Compound; Symmetry; Method; Result
MoScO4Cl; P4/nmm; HSE06 hybrid DFT; "calculated E_g (direct) 4.49 eV; calculated band gap with SOC 4.35 eV"
intermetallic Sc3Mg2Pd; Cmmm; r2SCAN meta-GGA; "hyperbolic spectral bandwidth Δ(ħω) 0.00 eV; average interband dielectric loss factor ε″ over the 800–2500 nm band 35"